DFT results

Task: estimate the r2SCAN with spin–orbit coupling result for IrScBiO$_6$ (P$\bar{3}$1c).
Answer: orbital moments (spins along [0.41 0 1], Ir) -0.002 μB, orbital moments (spins along [0.41 0 1], O) 0.010 μB, orbital moments (spins along [1 0 −0.12], Ir) -0.009 μB and orbital moments (spins along [1 0 −0.12], O) 0.010 μB

Q: What does r2SCAN+rVV10 give for Pd$_2$Sr$_8$N (C2/m)?
A: The field gradient Vzz (N) is -1.07 ×10²¹ V/m², the field gradient's asymmetry (N) is 0.76, the quadrupole coupling size (N) is 0.531 MHz and the highest NQR line (N) is 0.499 MHz.

Task: estimate the r2SCAN with HSE06 band edges result for antisite O on the F sublattice in titanite-type AlCaSiO$_4$F.
Answer: zero phonon line (electron capture at charge 0) 5.37 eV

Q: What does r2SCAN with spin–orbit coupling give for GaPd$_9$V$_2$ (P4/mmm)?
A: The orbital moments (spins along c, V) is 0.002 μB and the orbital moments (spins along a, V) is 0.007 μB.